First-principles data

We ran DFT (PBEsol) on Cu3Ni [R-3m] (+1% equibiaxial strain in (0001)) and found that its near-Fermi-level density of states (DOS, window half-width ≈ 0.2 eV) is 0.518 states/eV per atom, its mean carrier speed at the Fermi energy is 5.413 10⁵ m/s, its energy relative to the unstrained structure is 2.201 meV per atom and its ⟨σ_∥⟩ (tension positive) is 3.308 GPa. We ran rev-vdW-DF2 on Ta2Nb4C3 [P-3m1] (+0.75% uniaxial strain along [1-100]) (remark: doubtful) and found that its near-Fermi-level density of states (DOS, window half-width ≈ 0.2 eV) is 0.367 states/eV per atom. When beta-AlNi (4 GPa) is calculated with SCAN, the near-Fermi-level density of states (DOS, window half-width ≈ 0.2 eV) is 0.382 states/eV per atom and the mean carrier speed at the Fermi energy is 7.813 10⁵ m/s. We ran WC on AuLa [Cmcm] (2 GPa) and found that its near-Fermi-level density of states (DOS, window half-width ≈ 0.2 eV) is 0.703 states/eV per atom and its mean carrier speed at the Fermi energy is 4.501 10⁵ m/s. When CInNb2 MAX phase (+0.75% equibiaxial strain in (11-20)) is calculated with optB86b-vdW, the near-Fermi-level density of states (DOS, window half-width ≈ 0.2 eV) is 0.465 states/eV per atom. We ran DFT (PBEsol) on WC [F-43m] and found that its near-Fermi-level density of states (DOS, window half-width ≈ 0.2 eV) is 0.484 states/eV per atom and its mean carrier speed at the Fermi energy is 4.698 10⁵ m/s. We ran PBEsol+SOC on cubic NZr (+2.4% equibiaxial strain in (001)) and found that its near-Fermi-level density of states (DOS, window half-width ≈ 0.2 eV) is 0.347 states/eV per atom and its mean carrier speed at the Fermi energy is 9.656 10⁵ m/s. When O3PbSr [Pm-3m] is calculated with r2SCAN meta-GGA (remark: doubtful), the near-Fermi-level density of states (DOS, window half-width ≈ 0.2 eV) is 0.060 states/eV per atom. When Co2MnNi2W5 [P4/mmm] is calculated with r2SCAN meta-GGA, the near-Fermi-level density of states (DOS, window half-width ≈ 0.2 eV) is 1.141 states/eV per atom. We ran DFT (PBE) on Ba2TiRuO6 [P4/mmm] (-1.5% biaxial strain in the (001) plane) and found that its near-Fermi-level density of states (DOS, window half-width ≈ 0.2 eV) is 0.398 states/eV per atom. When δ-NW [P-6m2] is calculated with revPBE, the near-Fermi-level density of states (DOS, window half-width ≈ 0.2 eV) is 0.530 states/eV per atom and the mean carrier speed at the Fermi energy is 6.866 10⁵ m/s. We ran DFT (PBEsol) on Ge3MnSSe3 [Pm] (remark: doubtful) and found that its near-Fermi-level density of states (DOS, window half-width ≈ 0.2 eV) is 0.016 states/eV per atom.